formula; space group; system; theory; result
Mo-Pd compound MoPd8; I4/mmm; (110) face, 17.4 Å slab; DFT (PBEsol); calculated electronic band gap 0.00 eV
calcium zirconium tantalum nitride Ca4Zr3TaN8; R-3m; -; HSE06 hybrid DFT; average DOS within approximately ±0.4 eV of the Fermi level 0.116 states/eV per atom
SrAg2GeS4; Pmn21; -; HSE06 hybrid DFT; calculated direct gap Eg,dir 2.649 eV
Ba3Au; R-3m; -; DFT-LDA; cell volume per atom 43.9 Å^3/atom